{"formula": "wurtzite-derived Mg2SbN3", "sg": "#36", "xc": "derived from AMSET without the carriers' screening of phonons (r2SCAN's bands fitted to HSE06's, with spin-orbit coupling), and from the phonons' Boltzmann equation (r2SCAN+rVV10)", "peak figure of merit with holes at 900 K for the lattice scaled from 300 K": 0.0284}
{"formula": "TbFeB", "sg": "Pnma", "case": "wavelength: 633, thickness: 10", "xc": "r2SCAN, from the optical spectrum", "plasma energy of the free electrons [eV]": 2.37}
{"formula": "Sb2AsS2", "sg": "#12", "case": "(20-1) face", "xc": "r2SCAN meta-GGA", "surface energy [J/m²]": 0.12}
{"formula": "LiNd2S3", "sg": "Immm", "xc": "r2SCAN, for the best-conducting or the mean polarisation", "energy of the lowest plasmon for the best-conducting or the mean polarisation [eV]": 1.83}
{"formula": "AgSe2", "sg": "#58", "xc": "anisotropic Eliashberg theory in r2SCAN", "superconducting temperature by anisotropic Eliashberg theory in r2SCAN, with any correction for spin-orbit coupling [K]": 1.2}
{"formula": "Li4FeSbO6", "sg": "#5", "xc": "PBEsol+U, on the structure from r2SCAN+U", "electronic permittivity": 4.14}
{"formula": "InV2O5", "sg": "#63", "case": "(023) face", "xc": "r2SCAN meta-GGA", "work function [eV]": 4.29}
{"formula": "LaPtAu2", "sg": "C2/c", "xc": "r2SCAN meta-GGA", "density [g/cm³]": 13.95, "energy above competing phases [meV/atom]": 22, "cohesive energy [eV/atom]": 4.97, "states at Fermi level [per eV per atom]": 0.33}